DFT results

ordered Hf₀.₅Zr₀.₅ (space group No. 164) was studied in DFT-PBEsol, where its crystal density equals 10.15 g/cc, its ⟨d_NN⟩ equals 3.105 Å, its a-axis length equals 3.174 Å, its c equals 10.11 Å and its ⟨d_NN⟩ (Hf site, 12-fold coordination) equals 3.139 Å.
Within DFT-PBEsol, CuNiPdSn (space group No. 216) is found to have a crystal density of 10.18 g/cc, a ⟨d_NN⟩ of 2.640 Å, an a-axis length of 6.097 Å and a ⟨d_NN⟩ (Pd site, 8-fold coordination) of 2.640 Å.
Heusler AlRu₂Ti was studied in DFT-PBEsol, where its crystal density equals 8.410 g/cc, its ⟨d_NN⟩ equals 2.609 Å, its a-axis length equals 6.025 Å and its ⟨d_NN⟩ (Ru site, 8-fold coordination) equals 2.609 Å.
In the lab, NiSb (hexagonal, P63/mmc) shows a density of 8.23 g/cm³. NiSb (space group No. 225) was studied in DFT-PBE, where its crystal density equals 8.254 g/cc, its ⟨d_NN⟩ equals 2.628 Å, its a-axis length equals 5.256 Å and its d_min(Ni–any atom) equals 2.628 Å.
Within DFT-PBE, As₂Ga₂InSb (space group No. 156) is found to have a crystal density of 5.233 g/cc, a ⟨d_NN⟩ of 2.571 Å, an a-axis length of 4.284 Å, a c of 10.50 Å and a ⟨d_NN⟩ (Sb site, 4-fold coordination) of 2.661 Å.
Within r²SCAN+rVV10, GeHfS₈Ti₂ (space group No. 25) is found to have a crystal density of 3.916 g/cc, a ⟨d_NN⟩ of 2.373 Å, an a-axis length of 3.459 Å, a cell parameter along the b axis of 4.867 Å, a c of 15.20 Å and an average S-site bond length (first coordination sphere) of 2.422 Å.
BaNiO₆SbSr (space group No. 216) was studied in DFT-PBEsol, where its crystal density equals 6.706 g/cc, its ⟨d_NN⟩ equals 2.127 Å, its a-axis length equals 7.919 Å and its ⟨d_NN⟩ (Sb site, 6-fold coordination) equals 2.008 Å.
Within DFT-PBEsol, BaCr₂O₆Sr (space group No. 225) (remark: not the ground state) is found to have a crystal density of 6.178 g/cc, a ⟨d_NN⟩ of 2.085 Å, an a-axis length of 7.702 Å and a ⟨d_NN⟩ (Cr site, 6-fold coordination) of 1.925 Å.
Within PBE+D3(BJ), Zr2SeTe3 (space group P-3m1) (P-3m1 order with 5% unlike pairs) is found to have a crystal density of 6.367 g/cc, a ⟨d_NN⟩ of 2.833 Å, an a-axis length of 3.818 Å and a c of 26.62 Å.
Within PBE+D3(BJ), HfMo₂ReS₈ (space group No. 156) is found to have a crystal density of 6.176 g/cc, a ⟨d_NN⟩ of 2.433 Å, an a-axis length of 3.257 Å, a c of 23.80 Å and a ⟨d_NN⟩ (Hf site, 6-fold coordination) of 2.496 Å.
Within DFT (LDA), Bi₃InN₄ (space group No. 221) is found to have a crystal density of 10.79 g/cc, a ⟨d_NN⟩ of 2.485 Å, an a-axis length of 4.969 Å and a ⟨d_NN⟩ (Bi site, 6-fold coordination) of 2.485 Å.
Experiment gives CdTe (P63mc) a density of 5.9 g/cm³ (wurtzite, 300 K) and a = 4.572 Å (wurtzite). Within DFT-PBEsol, hexagonal CdTe is found to have a crystal density of 5.821 g/cc, a ⟨d_NN⟩ of 2.811 Å, an a-axis length of 4.585 Å, a c of 7.520 Å and a ⟨d_NN⟩ (Cd site, 4-fold coordination) of 2.812 Å.
CaTl2C2 (space group P-3m1) was studied in rev-vdW-DF2, where its crystal density equals 8.741 g/cc, its ⟨d_NN⟩ equals 2.430 Å, its a-axis length equals 3.866 Å, its c equals 6.939 Å and its ⟨d_NN⟩ (Ca site, 6-fold coordination) equals 2.709 Å.
Experiment gives unstrained AlFe (Pm-3m) a density of 5.6 g/cm³. Within DFT-PBE, B2 AlFe (-0.8% biaxial strain in the (001) plane) is found to have a crystal density of 5.839 g/cc, a ⟨d_NN⟩ of 2.483 Å, a minimum first-shell distance around Al of 2.483 Å, a distance from Al to its farthest first-shell neighbor of 2.483 Å and a (001) out-of-plane strain of 0.853 %.
Within DFT-PBE, BGe₂Sc₂ (space group No. 139) is found to have a crystal density of 4.280 g/cc, a ⟨d_NN⟩ of 2.253 Å, an a-axis length of 3.867 Å and a c of 12.76 Å.
Within DFT-PBEsol, ordered Mg₀.₅Cd₀.₅ (space group No. 221) is found to have a crystal density of 5.513 g/cc, a ⟨d_NN⟩ of 2.991 Å, an a-axis length of 3.453 Å and a ⟨d_NN⟩ (Cd site, 8-fold coordination) of 2.991 Å.